Calculated properties

formula, case, theory, remark, axial hyperfine parameter b of ⁹¹Zr (defined by A∥ = a + 2b) [MHz]
monoclinic ZrO2, "H_i–F_O pair, charge +1, spin 1/2, on the O site with 3 Zr at a mean 2.09 Å, about C1 symmetry, nucleus: Zr with 7 O at 2.07 to 2.31 Å, 3.31 Å from the atom with the most spin", r2SCAN on HSE06 geometries, "hardly checked against measurements for such a metal; this charge is never the stable one; the orbital term is left out, and may be large; the isotropic part lacks core polarization; in a test radical the isotropic part was over 25% off the all-electron value", -1.64